BiMgSbO6 (space group P42nm) by HSE → energy of formation -1.5 eV/atom
Al4OsFe (space group I4_1/amd) by r²SCAN → energy of formation -0.4 eV/atom